* gaseous RhBr3: PBE0-D3(BJ) (remark: a ground state's spin is unsure) central-atom-to-ligand Rh-Br distance 2.287 Å, q_IAO of the central Rh 0.60 e, q(Rh) of the central atom from Bader analysis 0.65 e
* monoclinic (P21/c) HfO2 with Al on 6.25% of the cation sites and Nb on 6.25% of the cation sites, stress-free, one quasi-random Hf28Al2Nb2O64 cell: hybrid DFT (HSE06) (remark: not checked against measurements) computed VBM–CBM gap (counting any defect levels) 4.70 eV
* gaseous SeMeCl, name: chloro(methyl)selenium: binary-encounter-Bethe (BEB) theory on Hartree-Fock orbitals with an ωB97M-V threshold (remark: not checked against measurements) maximum total electron-impact ionization cross section 10.2 Å², electron energy at the ionization cross section maximum 66 eV
* SiC (P63mc), Ge on Si's site at the stacking fault (4,1) on (0001), 4H polytype, Zhdanov numbers counted towards the Si face, charge 0, relative to its hexagonal site in the bulk: HSE06 on r2SCAN geometries (VASP) (remark: not checked against measurements) relative energy of the site with local cubic stacking 0.3 Å from the fault midplane on the cation-face side 0.019 eV, relative energy of the site in a cubic-stacked layer 2.2 Å from the fault centre towards the anion-terminated face 0.018 eV, E_site at d = 2.8 Å from the fault center (cation-face side, hexagonal layer) 0.001 eV
* clean (0001) surface of β-Si3N4, surface N atom (bonded to 2 Si, and to C of the adsorbate; 0.3 Å below the adsorbate-free surface's top heavy atom; one of 2 alike) beside reacted acetylacetone (enol) (split into C5H7O2 (on N and Si) and H (on N)), θ = 0.67 nm⁻²: HSE06 ΔSCF on r2SCAN+rVV10 geometries (remark: its lab check passed, but had no case like this; the surface is metastable, as it has a lower form; other products may be lower) N 1s core-level binding energy (CLBE, from the surface's pre-adsorption vacuum level, aligned to one measured peak) 402.93 eV, ΔBE(N 1s) vs. the substrate peak 0.27 eV
* monoclinic HfO2 (P21/c), Sn on Hf's site next to interstitial H, charge 0, spin 1/2, about C1 symmetry, nucleus: O with 3 Hf at 2.11 to 2.25 Å and 1 Sn at 2.18 Å, 2.18 Å from the atom with the most spin: hybrid DFT (HSE06) (remark: this charge is never the stable one) ¹⁷O isotropic hyperfine coupling constant -50.6 MHz, b(¹⁷O) in A∥ = a + 2b -6.10 MHz, eQV_zz/h at the ¹⁷O nucleus -1.92 MHz, ηQ 0.22, site spin magnetisation (Voronoi-cell integration) 0.047 electrons, PAW-sphere s spin population of the atom 0.006 electrons
* the gas-phase reaction FeCp2 + NH3 → FeCp(NH2) + CpH: ωB97M-V//PBE0-D3(BJ) (remark: not checked against measurements; unsure, as CCSD(T) disagrees) ΔH_298K for the reaction 157.6 kJ/mol, Gibbs free energy change of the reaction at 298 K and 1 bar 124 kJ/mol, Gibbs free energy change of the reaction at 500 K and 1 bar 101 kJ/mol, Gibbs free energy change of the reaction at 700 K and 1 bar 79 kJ/mol
* aqueous etch step in which HF2⁻ breaks the Si-N bond of Si(NH2)2-NH in silicon nitride modeled as the ring cluster Si(NH2)2NH(SiH2NH), explicit solvation by 3 further H2O, 1 mol dm⁻³ etchant, by an associative mechanism: r2SCAN-D4/SMD//B3LYP-D4 (remark: this method missed its lab check; ωB97M-V's Si-N barriers are far below those from measured etch rates) activation free energy at 25 °C (largest rise from the reactants or any earlier minimum) 33.9 kJ/mol, log10 of the Eyring rate constant per bond (s⁻¹) at 25 °C and 1 M etchant 6.8
* amorphous Al2O3 surface with an OH density of 7.2 nm⁻², reaction [C4H12NSi]* + Mo(MeCp)(CO)2(NO) → [C4H12NSi]Mo(MeCp)(CO)(NO)* + CO (Mo(MeCp)(CO)2(NO) = dicarbonyl(methylcyclopentadienyl)(nitrosyl)molybdenum) at a full inhibitor layer of bis(dimethylamino)dimethylsilane (bound by SiMe2(NMe2)2 + H* → SiC4H12N* + C2H7N; 1.8 per nm²), less one molecule per cell,, supercell area of 1.11 nm²: rev-vdW-DF2//r2SCAN+rVV10 (remark: not checked against measurements; an unconfirmed saddle; one patch of a glass that a learned potential made; the slab has a lower form) TS energy relative to separated reactants 1.20 eV, reaction barrier from the adsorbed state 2.08 eV
* free pair of neutral scandium and arsenic atoms, lowest-energy state found, classical scattering from the repulsive branch, as a function of c.m. collision energy: scalar-relativistic PBE0 (remark: not checked against measurements) momentum-transfer cross section at 100 eV 3.86 Å², momentum-transfer cross section at 300 eV 2.30 Å², momentum-transfer cross section at 1000 eV 1.14 Å², momentum-transfer cross section at 3000 eV 0.567 Å²
* wurtzite GaN with La on 33.3% of the cation sites, (0001) film at 0% biaxial strain, one quasi-random Ga32La16N48 cell: r2SCAN+rVV10 average Born effective charge of Ga perpendicular to the c axis 2.72 e, mean BEC of Ga along c 2.81 e, average Born effective charge of La perpendicular to the c axis 3.90 e, mean BEC of La along c 4.02 e, average Born effective charge of N perpendicular to the c axis -3.12 e, mean BEC of N along c -3.21 e
* a-C:H network whose H atomic fraction is 36% (represented by C96H54), one HCl molecule, bottleneck of one simulation cell, 24-membered C ring, centred 1.65 Å from the closest atom of the pristine glass, closest contact H···C 1.62 Å: PBE0-D3(BJ) on r2SCAN+rVV10 geometries (remark: not checked against measurements; the glass is a bond-switching model; for the intact gas, which may also react with the glass; a lower path may be missing) permeation barrier (highest point on the lowest-barrier path through the glass, relative to the free gas) 1.59 eV, bottleneck energy of the easiest diffusion path through the glass, relative to the most stable site 2.16 eV